Simulation summary

compound & case & functional & remark & Bader charge of the attacked C [e] & Bader charge of the double bond's other C [e] & Bader charge of the molecule's Br [e] & Bader charge of the transferred H [e] \\
\hline
hydrogenated amorphous carbon (a-C:H, 36 at.% H, C96H54 cell) & reaction C=C + HBr → C(Br)-CH of one molecule with one C=C bond, at one 1.37 Å bond picked for a low product, with the attacked C bonded to 1 H and 2 C, and the double bond's other C to 3 C at angles of 108° and 127° to the bond, in the product & r2SCAN+rVV10 & the glass is a bond-switching model & -0.04 & -0.02 & -0.23 & 0.07 \\